First-principles data

According to r2SCAN on HSE06 geometries, a Ta–Sr defect pair (TaZr–SrZr) in monoclinic zirconium oxide [P21/c, #14] (charge 0, spin 1/2, about C1 symmetry, nucleus: Zr with 7 O at 1.98 to 2.47 Å, 2.1 Å from the atom with the most spin) (remark: this charge is never the stable one; the isotropic part is numerically unsure by about 3 MHz; the isotropic part lacks core polarization; in a test radical the isotropic part was over 25% off the all-electron value) has an isotropic ⁹¹Zr hyperfine coupling a of 12.2 MHz.
According to DD-PBE0 on HSE06 geometries, a H–Sc defect pair (H_i–Sc_Hf) in ordered Hf0.5Zr0.5O2 [Pc, #7] (polar orthorhombic phase, Hf and Zr in alternate (001) planes, charge -1, spin 1/2, about C1 symmetry, nucleus: Zr with 7 O at 2.05 to 2.25 Å, 3.54 Å from the atom with the most spin) (remark: hardly checked against measurements for such a metal; this charge is never the stable one; much of the isotropic part may be the PAW potential's error; the isotropic part is numerically unsure by about 3 MHz; the orbital term is left out, and may be large; the isotropic part lacks core polarization) has an isotropic ⁹¹Zr hyperfine coupling a of -13.3 MHz.